1. In2Sn7 [P-31m], (10-10) surface, 4.9 Å film: DFT-HSE06 (remark: doubtful: it includes the strain energy of another functional's geometry) surface energy per unit area 0.35 J/m^2